crystal  symmetry  case  functional  remark  result
Ag1 Hf1 Ti1  P4/nmm  -  optB88-vdW  -  formation energy per atom -0.07 eV/atom
HfZrGe2O8  I-4m2  -1.5% biaxial strain in the (100) plane  GGA-PBEsol  -  calculated Eg (direct) 4.457 eV
ZrNiB4  Cmmm  -  DFT-LDA  -  density of electronic states g(E) within roughly 0.4 eV on either side of the Fermi level 0.302 states/eV per atom
η-manganese(II) nitride  -  -0.8% strain applied along the [001] axis  HSE  -  cell volume per atom 11.2 A^3/atom
Hf3 S4 Se2  P3m1  -  rVV10  -  me* 0.62 m_0
Ag1 Ba1 F1 Se1  P4/nmm  under uniaxial strain of +3% in the [100] direction, other dimensions fixed  M06-SX  -  calculated energy gap 2.24 eV
Ti3TaN  Pm-3m  on the lattice of Hf3TaN  LDA (VWN)  -  density of electronic states g(E) within roughly 0.2 eV on either side of the Fermi level 0.740 states/eV per atom
In6P4AsSb  P3m1  -  GFN1-xTB (tight binding)  without LO-TO splitting  top zone-centre optical mode 349 1/cm
Al2 As3 Ga2 P1  Fmm2  ε_biax = -1.5% in the (001) plane  r²SCAN  without LO-TO splitting  top zone-centre optical mode 423 1/cm
AgAuS2  C2/m  -1% uniaxial strain along [100]  rVV10  -  density of electronic states g(E) within roughly 0.2 eV on either side of the Fermi level 0.116 states/eV per atom; strain energy Es 0.157 meV per atom; stress along the uniaxial loading direction (positive for tension) -0.222 GPa
Hf5 Ta2  I4/mmm  -  PET-OMAD-S (machine-learned potential)  -  formation energy per atom 0.09 eV/atom
KInO2  P63/mmc  -  HSE  -  lowest optical phonon frequency at Γ (imaginary shown as negative) 51.79 1/cm